First-principles data

We ran DD-RSH-CAM with spin-orbit coupling on La2OS2 (P21/c) and found that its calculated excess of the least direct gap over the band gap by DD-RSH-CAM is 0.10 eV. When Sr3Al3NbSi2O14 (P321) is calculated with DD-RSH-CAM with spin-orbit coupling, the calculated excess of the least direct gap over the band gap by DD-RSH-CAM is 0.05 eV. We ran DD-RSH-CAM with spin-orbit coupling on Pb6WO6(BO3)2 (Cmcm) and found that its calculated excess of the least direct gap over the band gap by DD-RSH-CAM is 0.03 eV. When langasite-type strontium tantalum gallium silicate is calculated with DD-RSH-CAM with spin-orbit coupling, the calculated excess of the least direct gap over the band gap by DD-RSH-CAM is 0.10 eV.